Calculated properties

At the DD-PBE0 on HSE06 geometries level, interstitial C in diamond cubic Si (Fd-3m) (charge +1, spin 1/2, about C2v symmetry, nucleus: Si with 4 Si at 2.34 to 2.36 Å, 5.32 Å from the atom with the most spin, mean of 4 alike) (remark: the isotropic part lacks core polarization) shows a ²⁹Si isotropic hf coupling (Axx + Ayy + Azz)/3 of -7.43 MHz and a ²⁹Si anisotropic hyperfine parameter b (with A∥ = a + 2b) of -1.42 MHz.